Calculated properties

Compound & Space group & Case & Method & Remark & Result \\
\hline
oxygen vacancy (V_O) in the vicinity of the HfSiO$_{4}$/Si(001) interface & - & 5.6 Å into the amorphous HfSiO4 from interface 1, the upper (001) face of Si against HfSiO4, at a site bonded to 1 Hf + 1 Si, Fermi level at the VBM of Si, against O2 molecules & r²SCAN & one site in one model; not checked against measurements & formation energy (charge +1) 6.30 eV; formation energy (charge 0) 5.84 eV \\
surface reaction SiH$_{4}$* → SiH$_{3}$* + H* on silicon-terminated NiSi$_{2}$(111) precovered with 1.7 PF$_{3}$/nm² & - & 1.15 nm² of surface per periodic cell & harmonic transition-state theory on optB88-vdW//rev-vdW-DF2 & the same calculation in rev-vdW-DF2 missed its lab check on clean surfaces' barriers; an adsorbed state may be short-lived & log10 of the backward rate constant in s⁻¹ (300 °C, per site at unit coverages) -0.6 \\
zinc-blende InAs & F-43m, no. 216 & magnesium at an interstitial site (Mg$_{i}$), charge state +2 & r²SCAN & the host's gap nearly or wholly closes in this functional & stretching force constant between Mg and As (the 4 nearest As) 2.7 eV/Å²; stretching force constant between Mg and In (the 6 nearest In) 1.4 eV/Å² \\
interstitially incorporated O close to where an amorphous HfO$_{2}$ film meets a single layer of WSe$_{2}$ & - & 6.8 Å into the amorphous HfO2 from interface 2, bonded to 2 Hf + 1 O at charge 0, bonded to 3 Hf at charge -2, Fermi level at the VBM of monolayer WSe2, against O2 molecules & HISS & one site in one model; not checked against measurements & formation energy (charge 0) 0.93 eV \\
reaction Ir(MeCp)(chd)* + H* → Ir(chd)* + MeCpH* on Ir(211) precovered with 5.5 H per nm² & - & 1.82 nm² cell, MeCpH: 1-methylcyclopentadiene, chd: 1,3-cyclohexadiene & rev-vdW-DF2 & this method missed its lab check on clean surfaces' barriers; an adsorbate's ring lies on the surface, and has nearly left its metal; the barrier may be too low, as DFT didn't follow the whole path; a lower path may have been missed & activation barrier from the separately adsorbed reactants 0.64 eV \\
NiCl$_{2}$ + Si → NiCl + SiCl reaction with all species adsorbed on Ni(111) & - & - & r²SCAN+rVV10//rev-vdW-DF2 & this method puts whole depositions too far uphill & reaction energy (each species adsorbed separately) 0.22 eV \\
O/Mo(110) (2×1), 0.5 ML in threefold hollow sites & - & gain peak (mostly the scissor of NH2 bonded to two Mo) in the infrared difference spectrum (after less before, reacting groups only, field normal to the surface, 20 cm-1 line width) of the step NH3 → NH2* + H* (NH3 dissociates at a bond to H), cell covering 1.1 square nanometres & r²SCAN+rVV10 & such values missed their lab check in r2SCAN+rVV10; the product may have lower forms & harmonic wavenumber 1551 cm-1 \\
amorphous mixed oxide of indium, gallium and zinc in the atomic proportions 10:1:1 & - & Zn atom (bonded to 4 O; 3.63 Å from the defect) at an O vacancy (charge 0; the missing O was bonded to 3 In; nearest metals In at 2.1 Å, In at 2.2 Å, In at 2.8 Å, In at 3.6 Å and In at 3.6 Å) & LAK on r²SCAN geometries & such values missed their lab check; a learned potential made the glass; it may ionize in a larger cell; includes a lasting rearrangement of the glass & quadrupole coupling C_Q of ⁶⁷Zn 26.7 MHz \\
gaseous W(CO)(PH3) & - & name: carbonyl(phosphine)tungsten & G0W0@ωB97X-D3(BJ)//ωB97X-D3(BJ) & not checked against measurements & binding energy of occupied level 19 (counted from the highest, with levels of like energy grouped) 31.7 eV \\
Si(110) with every atop Si site capped by one H atom & - & ordered monolayer of the alkene C6H12 (Si-H* + R-CH=CH2 → Si-CH2CH2R*, R = butyl), grafting density 3.19 molecules/nm², 2 per simulation cell & BEEF-vdW on rev-vdW-DF2 geometries & not checked against measurements & reaction energy per molecule (from the uncoated surface and the gas, negative if favourable) -1.32 eV \\
bare cubic TaN(100), distorted & - & intact adsorbed GaEt3, coverage 0.65 per nm² & r²SCAN on r²SCAN+rVV10 geometries & the thin slab distorts; the surface is metastable, as it has a lower form & work function with the adsorbate 3.12 eV \\
PtF$_{2}$ + H → PtF + HF reaction with all species adsorbed on Pt(111) & - & - & harmonic transition-state theory on RPBE//rev-vdW-DF2 & the path may rise further; only an estimate, as no saddle converged & log10 of the forward rate constant in s⁻¹ (200 °C, per site at unit coverages) 13.0; log10 of the forward rate constant in s⁻¹ (300 °C, per site at unit coverages) 13.1; log10 of the forward rate constant in s⁻¹ (400 °C, per site at unit coverages) 13.1; log10 of the backward rate constant in s⁻¹ (300 °C, per site at unit coverages) 2.0 \\
extra Sn atom in organosilicate low-k glass (SiCOH) with one methyl group bonded to each Si & - & charge q = 0, average of all cells & HSE06 on r²SCAN geometries & not checked against measurements; the glass is a bond-switching model; a lower path may be missing & barrier to migrate 10 Å from its lowest site 2.30 eV \\
clean Ge(100)-p(2×2) surface with asymmetric dimers & - & O atom (bonded to H and C) of intact adsorbed EtCOOH, surface coverage 0.78 nm⁻² & r²SCAN ΔSCF on r²SCAN+rVV10 geometries & less sure, as electrons probably drifted into a level that the hole pulls down & core-level O 1s binding energy (from the vacuum level of the adsorbate-free surface, calibrated to one measured line) 538.76 eV \\
Si$_{0.5}$Ge$_{0.5}$(100)-(2×1):H (one H per dimer atom) & - & etch step (*Ge)2(*SiH)Ge• + HCl(g) → (*Ge)2(*SiH)GeCl + H(g) (the dangling bond taking Cl from HCl), computational cell spanning 1.22 nm² in the surface plane & RPBE//r²SCAN+rVV10 & r2SCAN+rVV10 missed its lab check on barriers; one random arrangement of the alloy; semilocal DFT tends to lower or remove radicals' barriers & activation barrier (from the adsorbed state) 1.07 eV; transition-state energy (relative to the separated reactants) 1.15 eV; reverse barrier (from the adsorbed products) 0.06 eV; overall barrier (largest rise from any state to a later one, desorption included) 1.15 eV \\
monoclinic ZrO$_{2}$ & P2$_{1}$/c, no. 14 & nitrogen-nitrogen pair (N$_{O}$–N$_{O}$), charge -1, spin 1/2, on the O site with 4 Zr at a mean 2.21 Å and the O site with 4 Zr at a mean 2.21 Å, about Ci symmetry, nucleus: N with 4 Zr at 2.12 to 2.27 Å, part of the defect and with the most spin, mean of 2 alike & DD-PBE0 on HSE06 geometries & this charge is never the stable one & isotropic ¹⁴N hyperfine coupling a 15.5 MHz; axial ¹⁴N hyperfine coupling b (A∥ = a + 2b) 20.2 MHz; quadrupole coupling eQVzz/h of ¹⁴N 3.64 MHz; net spin on the atom (in its Voronoi cell) 0.424 electrons \\
a-GaZnO (Ga:Zn = 1:2) & - & O atom (bonded to 4 Zn; 2.92 Å from the defect) at an O vacancy holding one H (charge +1; as H on metal; the missing O was bonded to 1 Ga and 3 Zn; nearest metals Zn at 1.8 Å, Zn at 1.9 Å, Zn at 2.8 Å, Ga at 3.0 Å and Zn at 3.2 Å) & LAK on r²SCAN geometries & such values missed their lab check; a learned potential made the glass; includes a lasting rearrangement of the glass & quadrupole coupling C_Q of ¹⁷O 1.72 MHz \\
Mg3CdTe4 & P-43m & interstitial Al, an ordered alloy & HSE06 & - & distance from the Al atom to its nearest neighbour, Te (charge +3) 2.63 Å; distance from the Al atom to its nearest neighbour, Cd (charge -1) 2.53 Å \\
Sb-doped diamond (Fd-3m) with [Sb] = 5.5×10²¹ cm⁻³ (3.12 at.% on C sites) & - & regularly spaced neutral dopants, constrained to the pristine r2SCAN cell, no SO coupling & HSE06 on r²SCAN geometries & this method missed its lab check & optical effective mass (undoped host with as many electrons in rigid bands) 0.467 m_e; unscreened plasma energy (undoped host with as many electrons in rigid bands) 4.05 eV \\
symmetrically dimerized bare diamond(100)(2×1) surface & - & O atom (in C2H3O2; bonded to C, and to C of the surface; one of 2 alike) of reacted acetic acid (split into C2H3O2 (on C) and H (on C)), surface coverage 0.99 nm⁻² & HSE06 ΔSCF on r²SCAN+rVV10 geometries & other products may be lower & core-level O 1s binding energy (from the vacuum level of the adsorbate-free surface, calibrated to one measured line) 537.53 eV \\
gas-phase abstraction Pt(MeCp)(CH3)3 + Br → Pt(MeCp)(CH2)(CH3)2 + HBr & - & - & ωB97M-V on a saddle from the learned potential OrbMol-v2 & not checked against measurements; DFT didn't confirm this saddle & transition-state electronic energy relative to the separated reactants (doublet path) 16.3 kJ/mol \\
HfZrO$_{4}$ & Pc, no. 7 & nitrogen at an interstitial site (N$_{i}$), total spin moment of 0 μB in the +5 charge state and 1 μB in the +4 charge state, with a metastable structure in the +4 charge state & DD-r²SCAN + one-dimensional multiphonon theory with HSE06 coupling & one charge is never the lowest (negative U); an unsure charge correction; the carrier changes its orbital on the way; one vibration describes it poorly; a lower structure may be missing; from an extrapolated curve; other routes probably dominate; near or past the s-wave limit, so it only shows fast capture; such values missed their lab check badly, and real capture can be far faster & direct multiphonon capture cross-section at 300 K (electron capture at charge +5) 3.4e-14 cm² \\
hydroxylated α-cristobalite SiO$_{2}$(101) (single silanols, 4.9 OH/nm²) & - & band of the O-H stretch of weakly hydrogen-bonded OH bonded to Si (the lower in wavenumber of 2 such; 2 modes per cell) at the reacting site before the step O-H* + Mo(NMe2)4 → O-Mo(NMe2)3* + HNMe2, cell covering 1.6 square nanometres & rev-vdW-DF2 & not checked against measurements & infrared intensity (per cell, field normal to the surface) 33 km/mol \\
3C-GaP & - & mercury incorporated on the gallium sublattice (Hg$_{Ga}$), charge 0, spin 1/2, about Cs symmetry, nucleus: P with 4 Ga at 2.36 to 2.37 Å, 3.76 Å from the atom with the most spin, mean of 2 alike & PBEsol on HSE06 geometries & probably depends on the cell's size; sensitive to the k-mesh & net spin on the atom (in its Voronoi cell) 0.032 electrons \\